First-principles data

compound  symmetry  case  method  result
Bi7La3  Cmmm  -  r2SCAN, from the optical spectrum  intraband plasma frequency 4.38 eV
LiSb4Te7  P-3m1  -  r2SCAN  r.m.s. velocity on the Fermi surface 3.55 10⁵ m/s; plasma frequency along the a axis 2.01 eV; plasma energy along the b direction 2.01 eV; plasma frequency ωp along c 1.38 eV; r2SCAN mean in-plane plasma frequency ωp,∥ 2.01 eV
X1-Lu2O5Si  -  (20-1) slab  r2SCAN  γ_surf 1.02 J/m^2
In2AlN3  Cmc21  -  r2SCAN, Reuss's bound at 300 K  BR (300 K, r2SCAN) 157.6 GPa